DFT results

At the HSE06 level, K3Ba6Bi2SbO3 (C2/m) shows a calculated band gap of 0.7 eV. At the HSE12s level, ScPd2Ga4 (R-3m, No. 166) shows a calculated band gap of 0.0 eV. According to DD-PBE0, Ba3PbS4 (P4/mmm, No. 123) has a calculated band gap of 2.3 eV. According to r²SCAN, Ir2Ni2Cu2AlGa5 (I4mm, No. 107) (at 16 GPa) has a calculated band gap of 0.0 eV. According to HSE06, GaBPAs (R3m, No. 160) (+2.4% biaxial strain in the (0001) plane, other dimensions held) has a calculated band gap of 1.6 eV. According to r2SCAN+D4, fcc Ar (Fm-3m) has a calculated band gap of 9.6 eV. As measured, it has a band gap of 14.16 eV (solid). At the MS2 level, In4NAs3 (Pmm2, No. 25) (+1.5% biaxial strain in the (001) plane) shows a calculated band gap of 0.0 eV. According to HSE06, NaLiSc2S4 (P3m1, No. 156) (-4.5% biaxial strain in the (0001) plane, other dimensions held) has a calculated band gap of 2.1 eV.